Simulation summary

Formula  Space group  Case  Functional  Remark  Result
vanadium indium gallium carbide (V4InGaC2)  P-6m2  -  hybrid DFT (HSE06)  -  density of states N(E) averaged over approximately EF ± 0.2 eV 0.455 states/eV per atom
HfMoN  P4/nmm  (110) surface, 9.0 Å film  DFT (PBEsol)  -  density of states N(E) averaged over approximately EF ± 0.2 eV 0.390 states/eV per atom
intermetallic Au3AgZn4  R-3m  -  optPBE-vdW  -  density of states N(E) averaged over approximately EF ± 0.2 eV 0.241 states/eV per atom
lanthanum nickel ruthenium germanide (LaNiRuGe2)  I-4m2  (100) facet, 8.1 Å film  optB88-vdW  doubtful: the cells may differ in a second way, such as a distortion that only some of them made, so their differences needn't come from the stated change  density of states N(E) averaged over approximately EF ± 0.2 eV 0.572 states/eV per atom
scandium hafnium titanium antimonide (ScHfTi2Sb2)  I4mm  (100) facet, 5.9 Å film  hybrid DFT (HSE06)  -  density of states N(E) averaged over approximately EF ± 0.2 eV 0.920 states/eV per atom
Mo3ZrC2N2  C2/m  -  r2SCAN+SOC  -  density of states N(E) averaged over approximately EF ± 0.2 eV 0.228 states/eV per atom
intermetallic Nb2Fe  I4/mmm  (100) facet, 6.2 Å film  N12  -  density of states N(E) averaged over approximately EF ± 0.2 eV 1.462 states/eV per atom; spin polarisation near the Fermi level -10.44 %; largest atomic spin magnetic moment 1.938 μ_B
hafnium zirconium carbide (HfZr2C3)  -  slab model of the (10-10) surface, about 11 Å thick ({211} on the underlying cubic axes), with B for the outermost C  DFT (PBEsol)  -  density of states N(E) averaged over approximately EF ± 0.2 eV 0.292 states/eV per atom
intermetallic TiRuRhZn  P4mm  (110) facet, 4.3 Å film  hybrid DFT (HSE06)  doubtful  density of states N(E) averaged over approximately EF ± 0.2 eV 0.762 states/eV per atom
LuPb2  I4/mmm  (100) surface, 9.6 Å film  hybrid DFT (HSE06)  -  density of states N(E) averaged over approximately EF ± 0.2 eV 0.706 states/eV per atom
MgMo2Si2  P4/mbm  (100) surface, 9.9 Å film  HSEsol  -  density of states N(E) averaged over approximately EF ± 0.2 eV 0.485 states/eV per atom
intermetallic V5Ru2  C2/m  (001) facet, 13.1 Å film  DFT-LDA  -  density of states N(E) averaged over approximately EF ± 0.2 eV 0.908 states/eV per atom
TaV2Ge6  C222  (001) surface, 13.2 Å film  DFT (r2SCAN)  -  density of states N(E) averaged over approximately EF ± 0.2 eV 0.494 states/eV per atom; spin polarisation near the Fermi level 7.87 %; largest atomic spin magnetic moment 2.038 μ_B
Ti2RhC  R-3m  (11-20) surface, 8.9 Å film  r2SCAN+SOC  -  density of states N(E) averaged over approximately EF ± 0.2 eV 0.640 states/eV per atom
intermetallic CaAuZn3  Cmcm  (110) facet, 5.1 Å film  DFT-LDA  doubtful  density of states N(E) averaged over approximately EF ± 0.2 eV 0.463 states/eV per atom
intermetallic Sc4FeCo3  -  slab model of the (100) surface, about 9 Å thick ({110} on the underlying cubic axes), with Ni for the outermost Co  hybrid DFT (HSE06)  -  density of states N(E) averaged over approximately EF ± 0.2 eV 0.435 states/eV per atom; spin polarisation near the Fermi level -31.38 %; largest atomic spin magnetic moment 2.620 μ_B
intermetallic CaIn2Ir4Sn4  I-42m  (001) facet, 14.5 Å film  DFT (PBEsol)  -  density of states N(E) averaged over approximately EF ± 0.2 eV 0.444 states/eV per atom
ruthenium bismuth arsenide (RuBiAs)  P21/c  (010) facet, 9.7 Å film  hybrid DFT (HSE06)  -  density of states N(E) averaged over approximately EF ± 0.2 eV 0.274 states/eV per atom
Ta8Ni  I4/mmm  (110) surface, 6.7 Å film  r2SCAN+rVV10  -  density of states N(E) averaged over approximately EF ± 0.2 eV 1.227 states/eV per atom
alpha′-InAg3  -  -  LDA+SOC  -  density of states N(E) averaged over approximately EF ± 0.2 eV 0.308 states/eV per atom; mean magnitude of the group velocity on the Fermi surface 11.82 10⁵ m/s
intermetallic ScMn2Al5  I4/mmm  (100) facet, 7.8 Å film  DFT (r2SCAN)  -  density of states N(E) averaged over approximately EF ± 0.2 eV 0.485 states/eV per atom; spin polarisation near the Fermi level -16.88 %; largest atomic spin magnetic moment 3.965 μ_B
intermetallic Au2Cu13  P-1  (010) facet, 10.8 Å film  hybrid DFT (HSE06)  -  density of states N(E) averaged over approximately EF ± 0.2 eV 0.218 states/eV per atom
intermetallic Pt2AgCu4  R3m  -  hybrid DFT (HSE06)  -  density of states N(E) averaged over approximately EF ± 0.2 eV 0.259 states/eV per atom
intermetallic MgMnPd6  I4mm  -  AM05  -  density of states N(E) averaged over approximately EF ± 0.2 eV 0.947 states/eV per atom; spin polarisation near the Fermi level 2.98 %; largest atomic spin magnetic moment 3.785 μ_B